{"compound": "bixbyite scandia", "system": "Mg-on-Sc substitution, Sc site, CN = 6 (O), d_avg = 2.12 Å, M = 1 μB (q = 0), 0 μB (q = -1), metastable at q = -1", "method": "HISS", "remark": "the same atoms are lower as another defect; this method missed its lab check", "acceptor level (−1/0) above Ev [eV]": 1.32, "acceptor level (−1/0) below Ec [eV]": 5.33}
{"compound": "baddeleyite-type hafnia", "system": "W-on-Hf substitution next to a Si-on-Hf substitution, spin-polarized, total moment 2 μB at charge state 0 and 1 μB at charge state -1, not the lowest-energy structure but a metastable one at charge state 0", "method": "DFT-r2SCAN", "remark": "may be a broken-symmetry spin state; this method missed its lab check", "acceptor level (−1/0) above Ev [eV]": 3.07, "acceptor level (−1/0) below Ec [eV]": 1.51}
{"compound": "zircon-type hafnium silicate", "system": "Rh-on-Si substitution", "method": "DFT-HSE06", "remark": "less sure for a partly filled d or f shell; the host's gap may be too narrow", "double donor level (+1/+2) above Ev [eV]": 0.52, "double donor level (+1/+2) below Ec [eV]": 6.72, "donor level (0/+1) above Ev [eV]": 1.71, "donor level (0/+1) below Ec [eV]": 5.53, "acceptor level (−1/0) above Ev [eV]": 3.26, "acceptor level (−1/0) below Ec [eV]": 3.98}
{"compound": "LiNbO3-type lithium tantalate", "system": "Ba-on-Ta substitution", "method": "r²SCAN with HSE06 band edges", "remark": "the host's gap is unsure; the carriers probably lie mostly on the host's atoms", "transition level (+1/+3) above Ev [eV]": 1.52, "transition level (+1/+3) below Ec [eV]": 3.92, "transition level (−1/+1) above Ev [eV]": 1.57, "transition level (−1/+1) below Ec [eV]": 3.87, "transition level (−3/−1) above Ev [eV]": 2.12, "transition level (−3/−1) below Ec [eV]": 3.32}
{"compound": "Zn7MgSe8", "space_group": "F-43m, no. 216", "system": "Pb-on-Zn substitution, alloy with ordered site occupancy, 4b crystallographic site with 4 adjacent selenium atoms, 2.47 Å away on average", "method": "r²SCAN with HSE06 band edges", "remark": "spin-orbit coupling matters here, and is left out; the host's gap may be too narrow", "double donor level (+1/+2) above Ev [eV]": 0.35, "double donor level (+1/+2) below Ec [eV]": 2.14, "donor level (0/+1) above Ev [eV]": 0.98, "donor level (0/+1) below Ec [eV]": 1.51}
{"compound": "trigonal tellurium", "system": "substitutional Bi atom", "method": "HSE06 + a hydrogenic model with r²SCAN's band mass", "remark": "an unsure finite-size correction; spin-orbit coupling matters here, and is left out; this method missed its lab check", "acceptor level (−1/0) above Ev [eV]": 0.00, "acceptor level (−1/0) below Ec [eV]": 0.61}
{"compound": "Al3YN4", "space_group": "Cm, no. 8", "system": "Au-on-Al substitution, atomically ordered alloy, substitution at the 2a Wyckoff site, 4 neighbouring N atoms, average site–N distance 1.96 Å", "method": "DFT-HSE06", "remark": "spin-orbit coupling matters here, and is left out; less sure for a partly filled d or f shell; the host's gap may be too narrow", "transition level (−1/+3) above Ev [eV]": 0.80, "transition level (−1/+3) below Ec [eV]": 2.93, "double acceptor level (−2/−1) above Ev [eV]": 1.58, "double acceptor level (−2/−1) below Ec [eV]": 2.15}
{"compound": "rhombohedral Bi2Se3", "space_group": "R-3m", "system": "interstitial N", "method": "DFT-HSE06", "remark": "a lower state may be missing; spin-orbit coupling matters here, and is left out; this method missed its lab check", "transition level (−1/+2) above Ev [eV]": 0.36, "transition level (−1/+2) below Ec [eV]": 0.48}
{"compound": "HfZrO4", "space_group": "Pc", "system": "La on Hf's site next to Mg on Hf's site, an ordered alloy, in its lowest form at each charge", "method": "DFT-r2SCAN", "remark": "the pair may not be bound; its two charges lie on unlike sites or axes; not checked against measurements", "transition level (−3/−1) above Ev [eV]": 0.89, "pressure dependence of the (-1/-3) level above EV, d(ET − EV)/dP [meV/GPa]": 12, "rate of change with pressure of EC − ET for the (-1/-3) level [meV/GPa]": 1}
{"compound": "4H-silicon carbide", "system": "H interstitial defect next to a C monovacancy, at a hexagonal (h) C lattice site, total spin moment 0 μB in the +3 charge state and 1 μB in the +2 charge state, a metastable rather than ground state in the +3 charge state", "method": "DFT-HSE06", "remark": "one charge is never the lowest (negative U)", "triple donor level (+2/+3) above Ev [eV]": 0.86, "triple donor level (+2/+3) below Ec [eV]": 2.28}
{"compound": "wurtzite ZnO", "space_group": "P63mc", "system": "Li on Zn's site next to Li on Zn's site, in its lowest form at each charge", "method": "DFT-HSE06", "remark": "the pair may not be bound; not checked against measurements", "double acceptor level (−2/−1) above Ev [eV]": 1.08, "pressure dependence of the (-1/-2) level above EV, d(ET − EV)/dP [meV/GPa]": -17, "rate of change with pressure of EC − ET for the (-1/-2) level [meV/GPa]": 33}
{"compound": "diamond cubic silicon", "space_group": "Fd-3m, no. 227", "system": "substitutional Al atom next to a substitutional Al atom, spin-polarized, total moment 1 μB at charge state -1 and 0 μB at charge state -2", "method": "DFT-r2SCAN", "remark": "the pair isn't bound at some charges; one charge would lose its carrier to a band; this method missed its lab check", "double acceptor level (−2/−1) above Ev [eV]": 0.83, "double acceptor level (−2/−1) below Ec [eV]": -0.05}